Calculated properties

An In atom (bonded to 5 O and 1 H; to 6 O without the defect; 2.03 Å from the defect) at an O vacancy holding two H (charge +2; as one H on metal and a hydroxyl; the missing O was bonded to 3 In and 1 Ga; nearest metals Ga at 1.7 Å, In at 2.3 Å, In at 2.6 Å, In at 2.9 Å and In at 3.3 Å) in amorphous phase of In-Ga-Zn-O with 3:1:1 cation stoichiometry was studied in HSE06 on r2SCAN geometries (remark: such values missed their lab check, which had only other elements; a learned potential made the glass), where its ¹¹⁵In nuclear quadrupole coupling constant (C_Q) equals 209 MHz.

An In atom (neighbours O at 2.10, 2.15, 2.25, 2.28 and 2.29 Å; H at 2.09 Å; nearest metal Zn at 3.14 Å; 2.09 Å from the defect) at an O vacancy holding two H (charge 0; as two H on metals; the missing O was bonded to 3 In and 1 Ga; nearest metals In at 2.2 Å, In at 2.2 Å, In at 2.2 Å, Ga at 2.3 Å and In at 3.1 Å) in amorphous phase of In-Ga-Zn-O with 4:1:1 cation stoichiometry was studied in HSE06 on r2SCAN geometries (remark: such values missed their lab check, which had only other elements; a learned potential made the glass), where its ¹¹⁵In nuclear quadrupole coupling constant (C_Q) equals 211 MHz and its asymmetry parameter of the nuclear quadrupole interaction equals 0.63.

An In atom (bonded to 5 O; 3.61 Å from the defect) at an O vacancy (charge +2; the missing O was bonded to 4 In; nearest metals In at 2.3 Å, In at 2.5 Å, In at 2.5 Å, In at 2.6 Å and In at 3.1 Å) in glassy In2O3 was studied in r2SCAN meta-GGA (remark: such values missed their lab check, which had only other elements; a learned potential made the glass), where its ¹¹⁵In nuclear quadrupole coupling constant (C_Q) equals -215 MHz and its asymmetry parameter of the nuclear quadrupole interaction equals 0.41.

Within r2SCAN meta-GGA, an In atom (bonded to 6 O; 2.71 Å from the defect) at interstitial H (charge -1; as a hydroxyl; nearest metals Ga at 2.4 Å, In at 2.7 Å, In at 2.9 Å, Zn at 2.9 Å and In at 3.1 Å) in amorphous In-Ga-Zn oxide (In:Ga:Zn = 2:1:1) (remark: such values missed their lab check, which had only other elements; a learned potential made the glass; the structure isn't a minimum in HSE06; it may ionize in a larger cell; metals trap two of the electrons, and in HSE06 such forms are almost never as stable as charge +1; includes a lasting rearrangement of the glass) is found to have a ¹¹⁵In nuclear quadrupole coupling constant (C_Q) of -93 MHz and an asymmetry parameter of the nuclear quadrupole interaction of 0.66.

Within r2SCAN meta-GGA, an In atom (bonded to 5 O; 2.60 Å from the defect) at interstitial H (charge -1; as a hydroxyl; nearest metals Ga at 2.5 Å, In at 2.6 Å, Zn at 2.8 Å, In at 3.0 Å and In at 3.1 Å) in low-density non-crystalline InGaZnO4 (mass density 5.24 g/cm³) (remark: such values missed their lab check, which had only other elements; a learned potential made the glass; metals trap two of the electrons, and in HSE06 such forms are almost never as stable as charge +1) is found to have a ¹¹⁵In nuclear quadrupole coupling constant (C_Q) of -365 MHz and an asymmetry parameter of the nuclear quadrupole interaction of 0.67.

An In atom (bonded to 5 O and 1 H; to 5 O without the defect; 1.91 Å from the defect) at interstitial H (charge -1; as H on metal; nearest metals Zn at 1.7 Å, In at 1.9 Å, Zn at 2.8 Å, Zn at 2.9 Å and Zn at 3.2 Å) in amorphous In-Ga-Zn oxide (In:Ga:Zn = 1:3:6) was studied in HSE06 on r2SCAN geometries (remark: such values missed their lab check, which had only other elements; a learned potential made the glass; usually not the lowest form at this charge), where its ¹¹⁵In nuclear quadrupole coupling constant (C_Q) equals 189 MHz.

Within r2SCAN meta-GGA, an In atom (bonded to 6 O; 3.71 Å from the defect) at an O vacancy holding one H (charge -1; as H on metal; the missing O was bonded to 3 In and 1 Zn; nearest metals In at 1.9 Å, In at 2.2 Å, In at 2.2 Å, In at 2.4 Å and Zn at 2.9 Å) in amorphous phase of In-Ga-Zn-O with 4:2:3 cation stoichiometry (remark: such values missed their lab check, which had only other elements; a learned potential made the glass; it may ionize in a larger cell; metals trap two of the electrons, and in HSE06 such forms are almost never as stable as charge +1) is found to have a ¹¹⁵In nuclear quadrupole coupling constant (C_Q) of 63 MHz and an asymmetry parameter of the nuclear quadrupole interaction of 0.47.

Within r2SCAN meta-GGA, an In atom (bonded to 6 O; 2.46 Å from the defect) at interstitial H (charge -1; as a hydroxyl; nearest metals Ga at 2.3 Å, In at 2.5 Å, Ga at 2.6 Å, In at 2.8 Å and Ga at 2.9 Å) in amorphous phase of In-Ga-Zn-O with 1:2:1 cation stoichiometry (remark: such values missed their lab check, which had only other elements; a learned potential made the glass; it may ionize in a larger cell; metals trap two of the electrons, and in HSE06 such forms are almost never as stable as charge +1; includes a lasting rearrangement of the glass) is found to have a ¹¹⁵In nuclear quadrupole coupling constant (C_Q) of 215 MHz and an asymmetry parameter of the nuclear quadrupole interaction of 0.40.

Within r2SCAN meta-GGA, an In atom (bonded to 5 O at 2.04 to 2.42 Å) in amorphous phase of In-Ga-Zn-O with 2:2:1 cation stoichiometry (no defects, quench #5) (remark: such values missed their lab check, which had only other elements; a learned potential made the glass) is found to have a ¹¹⁵In nuclear quadrupole coupling constant (C_Q) of -341 MHz and an asymmetry parameter of the nuclear quadrupole interaction of 0.54.

Within r2SCAN meta-GGA, an In atom (with a share of the trapped electrons; neighbours O at 2.14, 2.18, 2.22, 2.23 and 2.40 Å; nearest metal Ga at 3.06 Å; 1.94 Å from the defect) at an O vacancy (charge 0; the missing O was bonded to 2 In, 1 Ga and 1 Zn; nearest metals Ga at 1.5 Å, In at 1.9 Å, Zn at 2.0 Å, In at 2.6 Å and Ga at 3.0 Å) in amorphous phase of In-Ga-Zn-O with 3:1:2 cation stoichiometry (remark: such values missed their lab check, which had only other elements; a learned potential made the glass) is found to have a ¹¹⁵In nuclear quadrupole coupling constant (C_Q) of 148 MHz and an asymmetry parameter of the nuclear quadrupole interaction of 0.29.

An In atom (bonded to 5 O; 3.78 Å from the defect) at an O vacancy holding one H (charge +1; as H on metal; the missing O was bonded to 3 In and 1 Zn; nearest metals Zn at 1.6 Å, In at 2.1 Å, In at 2.6 Å, Zn at 3.0 Å and In at 3.0 Å) in amorphous phase of In-Ga-Zn-O with 5:1:3 cation stoichiometry was studied in HSE06 on r2SCAN geometries (remark: such values missed their lab check, which had only other elements; a learned potential made the glass), where its ¹¹⁵In nuclear quadrupole coupling constant (C_Q) equals -231 MHz.

Within HSE06 on r2SCAN geometries, an In atom (bonded to 6 O; 3.86 Å from the defect) at an O vacancy holding one H (charge +1; as H on metal; the missing O was bonded to 3 In; nearest metals In at 2.1 Å, In at 2.1 Å, In at 2.6 Å, In at 3.3 Å and Zn at 3.5 Å) in amorphous phase of In-Ga-Zn-O with 2:1:2 cation stoichiometry (remark: such values missed their lab check, which had only other elements; a learned potential made the glass) is found to have a ¹¹⁵In nuclear quadrupole coupling constant (C_Q) of -317 MHz.

Within r2SCAN meta-GGA, an In atom (bonded to 4 O at 2.01 to 2.08 Å) in amorphous phase of In-Ga-Zn-O with 1:3:2 cation stoichiometry (no defects, quench #7) (remark: such values missed their lab check, which had only other elements; a learned potential made the glass) is found to have a ¹¹⁵In nuclear quadrupole coupling constant (C_Q) of -209 MHz and an asymmetry parameter of the nuclear quadrupole interaction of 0.65.

An In atom (bonded to 6 O; 2.73 Å from the defect) at interstitial H (charge -1; as a hydroxyl; nearest metals Ga at 2.6 Å, In at 2.6 Å, In at 2.6 Å, In at 2.7 Å and In at 3.2 Å) in amorphous In-Ga oxide (In:Ga = 1:1) was studied in LAK on r2SCAN geometries (remark: such values missed their lab check, which had only other elements; a learned potential made the glass; it may ionize in a larger cell; metals trap two of the electrons, and in HSE06 such forms are almost never as stable as charge +1), where its ¹¹⁵In nuclear quadrupole coupling constant (C_Q) equals -97 MHz.

An In atom (bonded to 5 O; 3.87 Å from the defect) at interstitial H (charge -1; as a hydroxyl; nearest metals Ga at 2.5 Å, In at 2.6 Å, Ga at 2.7 Å, In at 2.7 Å and In at 3.5 Å) in amorphous In-Ga-O with In:Ga = 1:2 was studied in r2SCAN meta-GGA (remark: such values missed their lab check, which had only other elements; a learned potential made the glass; metals trap two of the electrons, and in HSE06 such forms are almost never as stable as charge +1; includes a lasting rearrangement of the glass), where its ¹¹⁵In nuclear quadrupole coupling constant (C_Q) equals -161 MHz and its asymmetry parameter of the nuclear quadrupole interaction equals 0.72.

An In atom (bonded to 5 O; 3.04 Å from the defect) at an O vacancy holding one H (charge +1; as H on metal; the missing O was bonded to 3 Ga; nearest metals Ga at 1.9 Å, Ga at 2.1 Å, Ga at 2.3 Å, In at 3.0 Å and Ga at 3.4 Å) in amorphous In-Ga oxide (In:Ga = 1:5) was studied in LAK on r2SCAN geometries (remark: such values missed their lab check, which had only other elements; a learned potential made the glass), where its ¹¹⁵In nuclear quadrupole coupling constant (C_Q) equals -172 MHz.

Within LAK on r2SCAN geometries, an In atom (bonded to 5 O; 3.41 Å from the defect) at interstitial H (charge +1; as a hydroxyl; nearest metals Zn at 2.5 Å, Zn at 2.6 Å, Zn at 2.6 Å, Zn at 2.9 Å and Zn at 3.0 Å) in amorphous phase of In-Ga-Zn-O with 1:1:2 cation stoichiometry (remark: such values missed their lab check, which had only other elements; a learned potential made the glass; includes a lasting rearrangement of the glass) is found to have a ¹¹⁵In nuclear quadrupole coupling constant (C_Q) of -258 MHz.

An In atom (bonded to 6 O; 3.78 Å from the defect) at an O vacancy (charge +2; the missing O was bonded to 2 In and 2 Ga; nearest metals In at 2.2 Å, Ga at 2.4 Å, In at 2.5 Å, Ga at 2.6 Å and Ga at 3.4 Å) in amorphous In-Ga-O with In:Ga = 3:1 was studied in LAK on r2SCAN geometries (remark: such values missed their lab check, which had only other elements; a learned potential made the glass; includes a lasting rearrangement of the glass), where its ¹¹⁵In nuclear quadrupole coupling constant (C_Q) equals 168 MHz.

Within LAK on r2SCAN geometries, an In atom (bonded to 6 O; to 5 O without the defect; 2.77 Å from the defect) at interstitial H (charge -1; as a hydroxyl; nearest metals In at 2.6 Å, Zn at 2.7 Å, In at 2.8 Å, Zn at 2.8 Å and Zn at 2.9 Å) in amorphous In-Zn-O with In:Zn = 1:2 (remark: such values missed their lab check, which had only other elements; a learned potential made the glass; metals trap two of the electrons, and in HSE06 such forms are almost never as stable as charge +1; includes a lasting rearrangement of the glass) is found to have a ¹¹⁵In nuclear quadrupole coupling constant (C_Q) of -191 MHz.

An In atom (bonded to 6 O; 3.31 Å from the defect) at interstitial H (charge -1; as a hydroxyl; nearest metals Zn at 2.2 Å, Zn at 2.4 Å, Zn at 2.4 Å, In at 2.6 Å and Zn at 2.7 Å) in amorphous In-Zn oxide (In:Zn = 1:3) was studied in HSE06 on r2SCAN geometries (remark: such values missed their lab check, which had only other elements; a learned potential made the glass; it may ionize in a larger cell; metals trap two of the electrons, and in HSE06 such forms are almost never as stable as charge +1; includes a lasting rearrangement of the glass), where its ¹¹⁵In nuclear quadrupole coupling constant (C_Q) equals -300 MHz.

Within r2SCAN meta-GGA, an In atom (bonded to 5 O at 2.08 to 2.26 Å) in amorphous In-Zn-O with In:Zn = 2:1 (no defects, quench #2) (remark: such values missed their lab check, which had only other elements; a learned potential made the glass) is found to have a ¹¹⁵In nuclear quadrupole coupling constant (C_Q) of 131 MHz and an asymmetry parameter of the nuclear quadrupole interaction of 0.70.

An In atom (bonded to 6 O at 2.14 to 2.21 Å) in amorphous In-Ga-O with In:Ga = 2:1 (no defects, quench #2) was studied in HSE06 on r2SCAN geometries (remark: such values missed their lab check, which had only other elements; a learned potential made the glass), where its ¹¹⁵In nuclear quadrupole coupling constant (C_Q) equals -96 MHz.

An In atom (with a share of the trapped electrons; neighbours O at 2.16, 2.17, 2.18, 2.23 and 2.33 Å; nearest metal In at 3.15 Å; 2.03 Å from the defect) at an O vacancy (charge 0; the missing O was bonded to 3 In; nearest metals In at 1.9 Å, In at 2.0 Å, In at 2.3 Å, In at 3.5 Å and In at 3.8 Å) in amorphous phase of In-Ga-Zn-O with 10:1:1 cation stoichiometry was studied in LAK on r2SCAN geometries (remark: such values missed their lab check, which had only other elements; a learned potential made the glass; it may ionize in a larger cell), where its ¹¹⁵In nuclear quadrupole coupling constant (C_Q) equals 69 MHz and its asymmetry parameter of the nuclear quadrupole interaction equals 0.51.

An In atom (bonded to 5 O; 3.94 Å from the defect) at an O vacancy holding two H (charge +2; as one H on metal and a hydroxyl; the missing O was bonded to 4 In; nearest metals In at 2.0 Å, In at 2.1 Å, In at 2.4 Å, In at 2.6 Å and In at 3.5 Å) in amorphous In-Zn-O with In:Zn = 1:1 was studied in r2SCAN meta-GGA (remark: such values missed their lab check, which had only other elements; a learned potential made the glass), where its ¹¹⁵In nuclear quadrupole coupling constant (C_Q) equals -389 MHz and its asymmetry parameter of the nuclear quadrupole interaction equals 0.69.